* amorphous InGaZnO4, O atom (neighbours Ga at 1.87 Å (which has 4 O), Ga at 1.92 Å (5 O), In at 2.09 Å (5 O); 2.91 Å from the defect) at an O vacancy (charge 0; the missing O was bonded to 2 In and 1 Ga; nearest metals In at 1.4 Å, Ga at 1.7 Å, In at 2.2 Å, Ga at 3.7 Å and Ga at 3.7 Å): LAK on r2SCAN geometries (remark: such values missed their lab check; a learned potential made the glass) C_Q (e²qQ/h) of ¹⁷O 4.09 MHz, electric-field-gradient (EFG) asymmetry η 0.22
* amorphous 3:1:1 indium-gallium-zinc oxide, O atom (bonded to 2 In and 1 Ga; 2.65 Å from the defect) at an O vacancy (charge +2; the missing O was bonded to 3 In; nearest metals In at 2.6 Å, In at 2.6 Å, In at 2.7 Å, In at 3.1 Å and In at 3.5 Å): LAK on r2SCAN geometries (remark: such values missed their lab check; a learned potential made the glass) C_Q (e²qQ/h) of ¹⁷O 4.24 MHz
* amorphous 3:1:2 indium-gallium-zinc oxide, O atom (bonded to 3 In and 1 Zn; 3.32 Å from the defect) at an O vacancy holding one H (charge +1; as H on metal; the missing O was bonded to 3 In and 1 Zn; nearest metals Zn at 1.7 Å, In at 2.2 Å, In at 2.5 Å, In at 2.6 Å and In at 3.4 Å): r2SCAN meta-GGA (remark: such values missed their lab check; a learned potential made the glass; includes a lasting rearrangement of the glass) C_Q (e²qQ/h) of ¹⁷O -1.34 MHz, electric-field-gradient (EFG) asymmetry η 0.36
* In-Zn-O in the amorphous phase (In:Zn at. ratio 1:1), O atom (bonded to 1 In and 3 Zn; 3.00 Å from the defect) at an O vacancy (charge 0; the missing O was bonded to 1 In and 3 Zn; nearest metals Zn at 1.5 Å, Zn at 1.7 Å, Zn at 1.7 Å, Zn at 2.7 Å and In at 3.0 Å): r2SCAN meta-GGA (remark: such values missed their lab check; a learned potential made the glass; it may ionize in a larger cell; includes a lasting rearrangement of the glass) C_Q (e²qQ/h) of ¹⁷O 2.30 MHz, electric-field-gradient (EFG) asymmetry η 0.33
* In-Ga-O in the amorphous phase (In:Ga at. ratio 1:1), O atom (bonded to 1 In and 2 Ga; to 2 In and 2 Ga without the defect; 2.98 Å from the defect) at interstitial H (charge -1; as H on metal; nearest metals In at 1.9 Å, In at 2.3 Å, In at 2.7 Å, In at 3.2 Å and Ga at 3.4 Å): r2SCAN meta-GGA (remark: such values missed their lab check; a learned potential made the glass; usually not the lowest form at this charge) C_Q (e²qQ/h) of ¹⁷O 4.00 MHz, electric-field-gradient (EFG) asymmetry η 0.59
* In-Zn-O in the amorphous phase (In:Zn at. ratio 5:1), O atom (bonded to 3 In and 1 Zn at 2.09 to 2.28 Å), no defects, quench #2: HSE06 on r2SCAN geometries (remark: such values missed their lab check; a learned potential made the glass; the sign means little, as η is near 1) C_Q (e²qQ/h) of ¹⁷O -1.99 MHz
* Ga-Zn-O in the amorphous phase (Ga:Zn at. ratio 1:1), O atom (bonded to 3 Ga; 3.46 Å from the defect) at interstitial H (charge +1; as a hydroxyl; nearest metals Ga at 2.3 Å, Zn at 2.3 Å, Ga at 2.4 Å, Ga at 2.6 Å and Zn at 2.8 Å): LAK on r2SCAN geometries (remark: such values missed their lab check; a learned potential made the glass) C_Q (e²qQ/h) of ¹⁷O 5.67 MHz
* a-In₂O₃, O atom (bonded to 4 In at 2.15 to 2.35 Å) (the higher in coupling of 2 such), no defects, quench #1: HSE06 on r2SCAN geometries (remark: such values missed their lab check; a learned potential made the glass) C_Q (e²qQ/h) of ¹⁷O 3.85 MHz
* amorphous 1:2:1 indium-gallium-zinc oxide, O atom (bonded to 2 Ga and 1 Zn; 3.29 Å from the defect) at interstitial H (charge +1; as a hydroxyl; nearest metals Ga at 2.4 Å, Ga at 2.4 Å, Zn at 2.4 Å, Ga at 2.7 Å and Zn at 2.9 Å): r2SCAN meta-GGA (remark: such values missed their lab check; a learned potential made the glass) C_Q (e²qQ/h) of ¹⁷O -5.34 MHz, electric-field-gradient (EFG) asymmetry η 0.70
* amorphous 1:1:2 indium-gallium-zinc oxide, O atom (bonded to 1 In, 1 Ga and 1 Zn; 3.74 Å from the defect) at interstitial H (charge -1; as a hydroxyl; nearest metals Ga at 2.3 Å, Zn at 2.4 Å, Zn at 2.5 Å, Ga at 2.6 Å and In at 2.8 Å): r2SCAN meta-GGA (remark: such values missed their lab check; a learned potential made the glass; metals trap two of the electrons, and in HSE06 such forms are almost never as stable as charge +1; includes a lasting rearrangement of the glass) C_Q (e²qQ/h) of ¹⁷O 5.87 MHz, electric-field-gradient (EFG) asymmetry η 0.25
* amorphous In-Ga-Zn oxide (In:Ga:Zn = 4:2:3), O atom (bonded to 2 In and 1 Zn; 3.14 Å from the defect) at an O vacancy holding one H (charge -1; as H on metal; the missing O was bonded to 1 In, 1 Ga and 1 Zn; nearest metals Ga at 1.4 Å, In at 1.8 Å, Zn at 2.2 Å, In at 3.2 Å and Zn at 3.3 Å): HSE06 on r2SCAN geometries (remark: such values missed their lab check; a learned potential made the glass; it may ionize in a larger cell; metals trap two of the electrons, and in HSE06 such forms are almost never as stable as charge +1) C_Q (e²qQ/h) of ¹⁷O 5.05 MHz
* amorphous 2:1:2 indium-gallium-zinc oxide, O atom (bonded to 2 Ga and 1 Zn; 2.58 Å from the defect) at interstitial H (charge -1; as H on metal; nearest metals Ga at 1.6 Å, Ga at 2.1 Å, Zn at 2.9 Å, Ga at 3.2 Å and Ga at 3.2 Å): LAK on r2SCAN geometries (remark: such values missed their lab check; a learned potential made the glass; usually not the lowest form at this charge) C_Q (e²qQ/h) of ¹⁷O 4.37 MHz
* In-Zn-O in the amorphous phase (In:Zn at. ratio 2:1), O atom (bonded to 4 In; 3.32 Å from the defect) at an O vacancy holding two H (charge +2; as one H on metal and a hydroxyl; the missing O was bonded to 2 In and 2 Zn; nearest metals In at 2.0 Å, Zn at 2.1 Å, In at 2.7 Å, Zn at 3.3 Å and Zn at 3.4 Å): r2SCAN meta-GGA (remark: such values missed their lab check; a learned potential made the glass) C_Q (e²qQ/h) of ¹⁷O -2.35 MHz, electric-field-gradient (EFG) asymmetry η 0.44
* amorphous 5:1:6 indium-gallium-zinc oxide, O atom (bonded to 1 In and 3 Zn; 3.10 Å from the defect) at an O vacancy (charge +2; the missing O was bonded to 4 In; nearest metals In at 1.8 Å, In at 2.2 Å, In at 2.2 Å, In at 2.8 Å and In at 3.6 Å): r2SCAN meta-GGA (remark: such values missed their lab check; a learned potential made the glass; includes a lasting rearrangement of the glass) C_Q (e²qQ/h) of ¹⁷O -1.80 MHz, electric-field-gradient (EFG) asymmetry η 0.53
* amorphous 1:1:4 indium-gallium-zinc oxide, O atom (bonded to 1 In and 2 Zn; 2.59 Å from the defect) at interstitial H (charge -1; as H on metal; nearest metals Zn at 1.7 Å, Zn at 1.7 Å, In at 2.8 Å, Ga at 3.0 Å and Zn at 3.4 Å): HSE06 on r2SCAN geometries (remark: such values missed their lab check; a learned potential made the glass; usually not the lowest form at this charge) C_Q (e²qQ/h) of ¹⁷O 4.25 MHz
* amorphous In-Ga-Zn oxide (In:Ga:Zn = 1:4:1), O atom (bonded to 3 Ga and 1 Zn at 1.89 to 2.29 Å), defect-free, quenched sample 1: r2SCAN with semicore states (remark: such values missed their lab check; a learned potential made the glass) C_Q (e²qQ/h) of ¹⁷O -4.30 MHz
* In-Ga-O in the amorphous phase (In:Ga at. ratio 3:1), O atom (bonded to 2 In and 1 Ga; 3.39 Å from the defect) at an O vacancy holding one H (charge -1; as H on metal; the missing O was bonded to 3 In and 1 Ga; nearest metals In at 2.1 Å, Ga at 2.2 Å, In at 2.5 Å, In at 2.7 Å and In at 3.7 Å): HSE06 on r2SCAN geometries (remark: such values missed their lab check; a learned potential made the glass; it may ionize in a larger cell; metals trap two of the electrons, and in HSE06 such forms are almost never as stable as charge +1) C_Q (e²qQ/h) of ¹⁷O 5.99 MHz
* amorphous In-Ga oxide (In:Ga = 1:5), O atom (bonded to 1 In and 2 Ga; 2.37 Å from the defect) at an O vacancy holding two H (charge 0; as two H on metals; the missing O was bonded to 3 Ga; nearest metals Ga at 2.0 Å, Ga at 2.0 Å, Ga at 2.5 Å, Ga at 3.2 Å and Ga at 3.6 Å): HSE06 on r2SCAN geometries (remark: such values missed their lab check; a learned potential made the glass; the sign means little, as η is near 1) C_Q (e²qQ/h) of ¹⁷O -5.04 MHz
* a-Ga₂O₃, O atom (bonded to 3 Ga at 1.83 to 2.11 Å), no defects, quench #1: r2SCAN with semicore states (remark: such values missed their lab check; a learned potential made the glass) C_Q (e²qQ/h) of ¹⁷O 4.97 MHz
* amorphous In-Zn oxide (In:Zn = 1:2), O atom (bonded to 2 In and 1 Zn at 1.92 to 2.08 Å), defect-free, quenched sample 2: r2SCAN meta-GGA (remark: such values missed their lab check; a learned potential made the glass) C_Q (e²qQ/h) of ¹⁷O 3.82 MHz, electric-field-gradient (EFG) asymmetry η 0.16
* amorphous In-Ga-Zn oxide (In:Ga:Zn = 4:1:1), O atom (bonded to 2 In, 1 Ga and 1 Zn; 3.15 Å from the defect) at an O vacancy (charge +2; the missing O was bonded to 2 In and 2 Zn; nearest metals In at 2.0 Å, Zn at 2.4 Å, In at 2.7 Å, Zn at 2.8 Å and In at 3.4 Å): r2SCAN meta-GGA (remark: such values missed their lab check; a learned potential made the glass; includes a lasting rearrangement of the glass) C_Q (e²qQ/h) of ¹⁷O -1.10 MHz, electric-field-gradient (EFG) asymmetry η 0.84
* amorphous 2:1:1 indium-gallium-zinc oxide, O atom (bonded to 3 In and 1 Ga; 2.96 Å from the defect) at an O vacancy holding two H (charge +2; as one H on metal and a hydroxyl; the missing O was bonded to 3 In and 1 Zn; nearest metals Zn at 1.8 Å, In at 2.1 Å, In at 2.4 Å, In at 2.4 Å and Ga at 3.8 Å): LAK on r2SCAN geometries (remark: such values missed their lab check; a learned potential made the glass) C_Q (e²qQ/h) of ¹⁷O -2.16 MHz
* amorphous Ga-Zn oxide (Ga:Zn = 5:1), O atom (bonded to 3 Ga; 3.75 Å from the defect) at interstitial H (charge +1; as a hydroxyl; nearest metals Ga at 2.3 Å, Ga at 2.4 Å, Zn at 2.4 Å, Ga at 2.7 Å and Ga at 2.8 Å): HSE06 on r2SCAN geometries (remark: such values missed their lab check; a learned potential made the glass) C_Q (e²qQ/h) of ¹⁷O 5.89 MHz
* In-Ga-O in the amorphous phase (In:Ga at. ratio 1:2), O atom (bonded to 3 Ga at 1.85 to 1.96 Å), no defects, quench #1: HSE06 on r2SCAN geometries (remark: such values missed their lab check; a learned potential made the glass) C_Q (e²qQ/h) of ¹⁷O 4.11 MHz